formula & space group & system & theory & calculated smallest direct gap [eV] & strain energy per atom [meV/atom] & shear stress τ [GPa] \\
\hline
CGe2Si5 & I-42m & applied [110]–[001] shear of +2.25% & HISS & 1.143 & 2.954 & 2.419 \\